Compound  Symmetry  Method  Result
MgVO3  Cmcm, #63  r2SCAN+U  average vanadium spin moment with its induced spin polarisation included 1 μB
Nb3CS3  P21/m  r²SCAN  electric field gradient Vzz at C 0.41 ×10²¹ V/m²; EFG asymmetry parameter η at the C site 0.60
CuMgO2  Cmme  r²SCAN  bulk modulus B 161 GPa
Ca2Ir2GaAl3  Cm  r²SCAN  theoretical E_gap 0.0 eV
HfFeC  P-62m  r²SCAN  average atomic basin volume of hafnium from Bader analysis 11.4 Å^3; average atomic basin volume of iron from Bader analysis 11.0 Å^3; average atomic basin volume of carbon from Bader analysis 11.2 Å^3
CaGdO(BO3)  Pnma, #62  r²SCAN  me* 0.66 m_e
MnNiPdPt  Pmmm, #47  r²SCAN  E_f -0.4 eV atom⁻¹
YCo2AlC  Cmcm, #63  r²SCAN  reflectance at 450 nm 47 %; reflectance at 550 nm 50 %; reflectance at 633 nm 52 %; reflectance at 650 nm 52 %
Ba3Bi  P21/m, #11  r2SCAN+rVV10  volume per atom 53 Å^3/atom
Sc4Ta2Sn3C3  C2/c, #15  r²SCAN  Sc 3d orbital occupancy per atom 1.9; occupied Sc 3d band centre relative to EF -2.47 eV; Ta 5d orbital occupancy per atom 3.9; Sn 5s orbital occupancy per atom 1.5; occupied Sn 5s band centre relative to EF -7.53 eV; Sn 5p orbital occupancy per atom 2.9
Y2NiS  Cmcm, #63  r²SCAN  width of the energy range where the principal components of Re ε differ in sign 0.00 eV; average imaginary part of the interband relative permittivity (800–2500 nm) 30
Fr2Cu2TiS4  P42/mcm  r2SCAN+rVV10  absolute value of the nuclear quadrupole coupling constant of sulfur 8.52 MHz; highest ν_NQR(S) 4.43 MHz
CsPuF5  C2/c, #15  r²SCAN  net magnetic moment μ 0.6 μ_B/atom
Ca3Pd2Sn4  C2/m  r²SCAN  average Ca Bader charge 1.40 e; average Pd Bader charge -1.00 e; average Sn Bader charge -0.54 e
LaPd3Zn9  C2/m, #12  r²SCAN  La 5d orbital occupancy per atom 2.9; occupied La 5d band centre relative to EF -2.31 eV; La 4f orbital occupancy per atom 0.2; occupied La 4f band centre relative to EF -2.18 eV; Pd 4d orbital occupancy per atom 9.5; occupied Pd 4d band centre relative to EF -3.45 eV
Mo2Pd3Pt4  C2/m, #12  r²SCAN  worst-axis ρ0λ 22.2 ×10⁻¹⁶ Ω m²
Ba2SnGe2  Cmmm, #65  r²SCAN  Drude plasma energy ħΩ_p 3.57 eV; RMS Fermi velocity 6.77 ×10⁵ m/s; product of electrical resistivity ρ and carrier mean free path λ 27.4 ×10⁻¹⁶ Ω m²; minimum unscreened plasma frequency 3.10 eV; maximum plasma energy ħω_p 4.29 eV; resistivity–mean free path product along the best axis 18.9 ×10⁻¹⁶ Ω m²
RbLi(NO3)2  C2/c, #15  HSE06  theoretical direct band gap 5.34 eV; theoretical Eg^SOC 5.33 eV
GdSF (gadolinium sulfofluoride)  P4/nmm, #129  r2SCAN shifted to the HSE06 gap  no(589 nm) 2.55; refractive index for 589 nm light polarised parallel to the c-axis 2.31
AgBi4Te7  P-3m1, #164  r2SCAN+rVV10  density of states at the Fermi level 0.56 per eV per atom
PbMgOsO6  P312, #149  HSE06  theoretical E_gap 0.0 eV
ScTiB4  P6/mmm, #191  r²SCAN  Sc 3d orbital occupancy per atom 1.9; occupied Sc 3d band centre relative to EF -2.48 eV; Ti 3d orbital occupancy per atom 2.8; occupied Ti 3d band centre relative to EF -2.74 eV; B 2p orbital occupancy per atom 2.6; occupied B 2p band centre relative to EF -4.19 eV
Zr6C5  C2/c, #15  r²SCAN  density of states at the Fermi level 0.26 per eV per atom
Ba3CeScS6  R-3c, #167  HSE06  theoretical E_gap 2.7 eV